Calculated properties

| Crystal | Symmetry | Theory | Result |
|---|---|---|---|
| monoclinic Ga$_3$B$_2$As$_4$Sb | Cm | DFT-r2SCAN | density 5.458 g/cm³; mean distance to the nearest neighbour 2.242 Å; lattice constant a 19.96 Å; lattice constant b 3.811 Å; lattice constant c 5.415 Å; β of the conventional cell 105.5 ° |
| rhombohedral ordered Sn$_{0.75}$Ge$_{0.25}$S | R3m | DFT-PBEsol | volume 23.3 Å³ per atom |